Simulation summary

| crystal | symmetry | method | result |
|---|---|---|---|
| triclinic K₂S₃Sb₂Se | No. 1 | r2SCAN+rVV10 | band centre from the valence band top (filled shells, Se 4p) -1.91 eV; electrons per atom (filled shells, S 3p) 4.8; band centre from the valence band top (filled shells, S 3p) -2.21 eV |
| hexagonal gadolinium silver tin sulfide Gd₃AgSnS₇ | No. 173 | r2SCAN | band centre from the valence band top (filled shells, Sn 5s) -8.41 eV; electrons per atom (filled shells, Sn 5p) 1.9; electrons per atom (filled shells, S 3p) 4.7; band centre from the valence band top (filled shells, S 3p) -2.33 eV |
| monoclinic sodium plutonium vanadium sulfide Na₃PuV₂S₆ | No. 12 | r2SCAN | band centre from the valence band top (filled shells, S 3p) -3.21 eV |
| RbIn5S8 | C2/m | r2SCAN | band centre from the valence band top (filled shells, S 3p) -1.86 eV |